Ir(CH2CHCH2)3* → Ir(CH2CHCH2)2(CH2CCH2)* + H* on Ir(211) precovered with 5.5 H/nm², slab cell with a surface area of 1.82 nm² | rev-vdW-DF2 (remark: this method missed its lab check on clean surfaces' barriers) | energy barrier for the surface reaction from the adsorbed initial state: 0.68 eV | transition-state energy relative to that on the clean surface, both referenced to the gas phase: 1.36 eV
surface step Si3H8* → SiH3SiHSiH3* + H* on the Si-terminated (011) facet of MnP-structured RhSi (axis convention b < a < c) at 12.6 Si/nm² precoverage, slab cell with a surface area of 1.58 nm² | rev-vdW-DF2 (remark: this method missed its lab check on clean surfaces' barriers; the search may have missed a lower arrangement of the layer) | energy barrier for the surface reaction from the adsorbed initial state: 0.24 eV | reverse activation barrier from the separately adsorbed products: 1.06 eV | ETS − E(gas-phase reactant): -0.35 eV
reaction Rh(CH2CHCHCH2)(Cp)* → Rh(cyclo[CCHCHCHCH])(CH2CHCHCH2)* + H* on Rh(111) precovered with 1.9 (Cp) per nm², slab cell with a surface area of 1.57 nm² | optB88-vdW//rev-vdW-DF2 (remark: the same calculation in rev-vdW-DF2 missed its lab check on clean surfaces' barriers; an adsorbate's ring lies on the surface, and has nearly left its metal; an adsorbed state may be short-lived) | energy barrier for the surface reaction from the adsorbed initial state: 0.60 eV
the reaction Ru(C2H5)Cp(CO)2* → Ru(cyclo[CCHCHCHCH])(C2H5)(CO)2* + H* on Ru(0001) precovered with 10.1 O per nm², 1.59 nm² cell | r²SCAN+rVV10//rev-vdW-DF2 (remark: the same calculation in rev-vdW-DF2 missed its lab check on clean surfaces' barriers) | energy barrier for the surface reaction from the adsorbed initial state: 1.51 eV
reaction Al(N(CH3)2)Br2* → Al(N(CH3)2)Br* + Br* on Al-terminated D023-ZrAl3(110) | rev-vdW-DF2 (remark: this method missed its lab check) | energy barrier for the surface reaction from the adsorbed initial state: 0.07 eV | ETS − E(gas-phase reactant): -2.70 eV
SiH2Cl–H bond-breaking step SiH3Cl* → SiH2Cl* + H* on Si-terminated NiSi2(111) with 7.8 CO nm⁻² preadsorbed, slab cell with a surface area of 1.15 nm² | r²SCAN+rVV10//rev-vdW-DF2 (remark: the same calculation in rev-vdW-DF2 missed its lab check on clean surfaces' barriers; the surface itself rearranges; the layer rearranges into a lower form than its reference; an adsorbed state may be short-lived; the layer has a lower arrangement that the search missed; counts from the reactant's rearranged layer; the layer is metastable) | energy barrier for the surface reaction from the adsorbed initial state: 1.00 eV
reaction SiH4* → SiH3* + H* on Si-terminated CoSi2(111) precovered with 4.0 (Cp) per nm², slab cell with a surface area of 1.49 nm² | optB88-vdW//rev-vdW-DF2 (remark: the same calculation in rev-vdW-DF2 missed its lab check on clean surfaces' barriers; the layer has a lower arrangement that the search missed; the barrier may be too high, as the path starts above the reactants' lowest state; the saddle has no imaginary mode on a rigid slab; the layer rearranges into a higher form than its reference, and a lower one may exist; DFT didn't follow the whole path) | energy barrier for the surface reaction from the adsorbed initial state: 0.48 eV | ETS − E(gas-phase reactant): 0.13 eV
Ti(CH3)Cl3* dissociation to Ti(CH2)Cl3* + H* on the Ti5Si3(0001) surface exposing both Si and Ti | optB88-vdW//rev-vdW-DF2 (remark: the same calculation in rev-vdW-DF2 missed its lab check; the program warned about an electronic state; it probably has a faster way to split) | energy barrier for the surface reaction from the adsorbed initial state: 0.49 eV | ETS − E(gas-phase reactant): -2.34 eV
dissociation of adsorbed CH3CHNCH3 into CH3CNCH3* and H* on Al-terminated Ni2Al3(10-11) | RPBE//rev-vdW-DF2 | energy barrier for the surface reaction from the adsorbed initial state: 0.51 eV | ETS − E(gas-phase reactant): -0.85 eV
Al(CH3)3* → Al(CH3)2* + CH3* on the (111) face of Al3Sc, Al/Sc-terminated, with 8.6 CH3 nm⁻² preadsorbed, slab cell with a surface area of 1.16 nm² | rev-vdW-DF2 (remark: this method missed its lab check on clean surfaces' barriers; the barrier may be too high, as the path starts above the reactants' lowest state) | energy barrier for the surface reaction from the adsorbed initial state: 2.00 eV | reverse activation barrier from the separately adsorbed products: 0.86 eV | ETS − E(gas-phase reactant): 1.39 eV
Hf(NH3)I* dissociation to Hf(NH2)I* + H* on the HfN(100) surface exposing both Hf and N | rev-vdW-DF2 (remark: this method missed its lab check; the barrier may be too low, as DFT didn't follow the whole path) | energy barrier for the surface reaction from the adsorbed initial state: 0.40 eV
SiH3N(CH3)2* → SiH2N(CH3)2* + H* on the Ni-terminated δ-Ni2Si(100) surface (b < a < c setting) with 5.7 Cl/nm² preadsorbed, slab cell with a surface area of 1.05 nm² | optB88-vdW//rev-vdW-DF2 (remark: the same calculation in rev-vdW-DF2 missed its lab check on clean surfaces' barriers; the layer rearranges into a higher form than its reference, and a lower one may exist; it may split as it lands) | energy barrier for the surface reaction from the adsorbed initial state: 0.00 eV